Computed values

- thermal ALD of IrSi on Si-terminated IrSi(011) (axes b < a < c) from Ir(EtCp)(cod), then SiH2Cl2, doses: 10 Pa for 2 s then 100 Pa for 10 s, with 5 s purges, cod: 1,5-cyclooctadiene: a mean-field microkinetic model on optB88-vdW//rev-vdW-DF2 (worse than guessing on published processes) (remark: this model missed its lab check; growth from the precursor alone may be false; the model has no sink for the precursor's carbon, so any that stays limits growth; some by-products' volatility is assumed; no growth of IrSi, with solid C favoured; that may be false, as this functional puts deposition too far uphill) net number of Ir atoms deposited per unit area per cycle at 100 °C 0.00 atoms/nm², net number of Si atoms deposited per unit area per cycle at 100 °C 0.00 atoms/nm², net number of Ir atoms deposited per unit area per cycle at 200 °C 0.00 atoms/nm², net number of Si atoms deposited per unit area per cycle at 200 °C 0.00 atoms/nm², net number of Ir atoms deposited per unit area per cycle at 400 °C 0.00 atoms/nm², net number of Si atoms deposited per unit area per cycle at 400 °C 0.00 atoms/nm²
- monoclinic As2Se3 (P21/c), Hf on As's site, on the 4e site with 3 Se neighbours at a mean 2.42 Å: HSE06 hybrid DFT (remark: spin-orbit coupling matters here, and is left out; less sure for a partly filled d or f shell; a charge may not be stable; this method missed its lab check) (2-/3-) CTL above the VBM 1.88 eV, (2-/3-) CTL below the CBM 0.18 eV
- SiO$_{2}$/Si(110) interface, O atom (bonded to 2 Si at 1.61 to 1.64 Å with an angle of 137°; 2.6 Å from the defect's centre; 5.4 Å into the amorphous SiO2 from the interface) at an O vacancy (charge 0; 4.7 Å into the amorphous SiO2 from the interface) in a stack: HSE06 ΔSCF (remark: atoms' shifts narrowly missed their lab check; one small model of the interface) O 1s chemical shift from the average binding energy in the bulk-like region of the amorphous SiO$_{2}$ in the absence of the defect -0.12 eV
- InGaZnO$_{4}$ with an amorphous structure, Zn atom (bonded to 4 O; 2.82 Å from the defect) at interstitial H (charge -1; as a hydroxyl; nearest metals Zn at 2.5 Å, Ga at 2.7 Å, Zn at 2.7 Å, In at 2.8 Å and Zn at 2.8 Å): HSE06 on r2SCAN geometries (remark: such values missed their lab check; a learned potential made the glass; metals trap two of the electrons, and in HSE06 such forms are almost never as stable as charge +1; includes a lasting rearrangement of the glass) ⁶⁷Zn NQCC (C_Q) 17.5 MHz
- F-doped silicon oxide (SiOF) with 7 at.% F (amorphous Si$_{36}$F$_{8}$O$_{68}$ model), one He atom, static geometry at the minimum-energy site of one simulation cell, centre 3.01 Å from the closest atom of the guest-free glass, closest contact He···F = 3.01 Å: r2SCAN+rVV10 (remark: the glass is a bond-switching model) highest harmonic frequency of the guest (host atoms fixed) 90 cm⁻¹
- amorphous Si$_{2}$N$_{2}$O surface terminated with 1.7 NH$_{2}$, 3.4 OH and 3.4 NH groups per nm², reaction O-H* + SiH3Me → O-SiH2Me* + H2 (SiH3Me = methylsilane), 1.18 nm² periodic slab, gas held at 10 Pa: transition-state theory on rev-vdW-DF2//r2SCAN+rVV10 (remark: this method missed its lab check on sticking probabilities; its edge-sharing tetrahedra may be unusually reactive; one patch of a glass that a learned potential made; the slab has a lower form) lg(r$_{net}$ / s⁻¹) per site, competing pathways excluded, T = 150 °C -10.7, lg(r$_{net}$ / s⁻¹) per site, competing pathways excluded, T = 250 °C -8.6, lg(r$_{net}$ / s⁻¹) per site, competing pathways excluded, T = 350 °C -7.1, lg(r$_{net}$ / s⁻¹) per site, competing pathways excluded, T = 450 °C -6.0
- a-Si$_{3}$N$_{4}$ with an areal density of 4.3 per nm² for NH$_{2}$ and 4.3 per nm² for NH, bis(2,4-dimethylpentadienyl)ruthenium adsorbed on a full inhibitor layer of acetylacetone (enol) (bound by Hacac + NH2* → C5H7O2* + NH3; 3.4 per nm²), less one molecule per cell,, 1.16 nm² periodic slab model: r2SCAN+rVV10 (remark: one patch of a glass that a learned potential made; the slab has a lower form) minimum interatomic distance between C of the adsorbed molecule and H of the substrate surface 2.37 Å, height of the precursor Ru atom above the topmost heavy atom of the undisturbed layer 1.4 Å, total Bader charge of the adsorbed molecule 0.02 e
- clean Cu(111) surface, inhibitor layer of benzotriazole (bound by benzotriazole → C6H4N3* + ½ H2), 1.48 nm² periodic slab model: optB88-vdW//r2SCAN+rVV10 (remark: r2SCAN+rVV10 missed its lab check on layers' densities and losses) reaction energy per additional molecule on increasing the coverage from 4 to 4.7 nm⁻² -0.95 eV, reaction energy per additional molecule on increasing the coverage from 4.7 to 5.4 nm⁻² 0.53 eV
- amorphous SiO$_{2}$ with a surface OH density of 4.1 nm⁻², band of the antisymmetric C-H stretch of CH3 bonded to C (5 modes per cell) at the reacting site before the step O-H* + O-Hf(NEtMe)3* → (O)2Hf(NEtMe)2* + HNEtMe (earlier: Hf(NEtMe)4 binds at O-H and loses NEtMe as HNEtMe), slab model with a cell area of 1.5 nm²: GGA-PBEsol (remark: not checked against measurements; one small patch, and a learned potential made the glass; rough, from few k-points) IR intensity per cell summed over both in-plane directions 70 km/mol
- reaction Ru(acac)2(CO)2(g) + 5 H2(g) → Ru(s) + 6 CO(g) + 6 CH4(g), acac: acetylacetonate: ωB97M(2) with measured sublimation enthalpies (remark: the same calculation in ωB97M-V missed its lab check) ΔH_298K for the reaction 0.00 eV
- Nb (niobium) (#229), self-supporting film (orientation (100), thickness 2.99 nm), 18 ML thick: PBEsol on rescaled r2SCAN geometries (remark: not checked against measurements) excess energy with respect to bulk at 0 K 0.193 eV/atom, (E − E$_{bulk}$)/A at 0 K (A the nominal surface area) 2.58 J m-2
- zinc-blende SiGe (F-43m), Ga on Si's site next to a vacancy of Si, an ordered alloy, in its lowest form at each charge: HSE06 hybrid DFT (remark: not checked against measurements) relaxation volume of the defect with charge 0 -8.0 Å³, lowest (most negative or least positive) strain derivative of the formation energy among defect orientations, (001) biaxial tension, q = 0 13 meV/%, maximum dE_f/dε over defect orientations for biaxial tensile strain in the (001) plane, charge state 0 135 meV/%, lowest slope of formation energy vs. tensile strain among defect orientations, uniaxial stress along [110], charge 0 -17 meV/%, rate of change of the formation energy with uniaxial-stress tensile strain along [110], q = 0, highest value over orientations 129 meV/%